Q: What does r²SCAN+rVV10 on rev-vdW-DF2 geometries give for an ordered monolayer of the aminosilane C15H35NOSi (O-H* + R-SiMe2(NMe2) → O-SiMe2R* + HNMe2, R = 11-hydroxyundecyl) on OH-terminated α-Al2O3(0001) with a bridging OH density of 15.3 nm⁻² (remark: this kind of calculation missed its lab check)?
A: The packing density with the lowest energy per molecule (out of 2.04, 2.56 and 3.41) is 2.04 molecules/nm².

Task: estimate the BEEF-vdW on rev-vdW-DF2 geometries result for an ordered monolayer of the carboxylic acid C7H5F9O2 (R-COOH → RCOO* + H*, R = 1H,1H,2H,2H-perfluorohexyl, H* on a surface anion) on bare (-111) surface of the monoclinic polymorph of ZrO2 (remark: this kind of calculation missed its lab check).
Answer: packing density with the lowest energy per molecule (out of 2.25 and 3.38) 2.25 molecules/nm²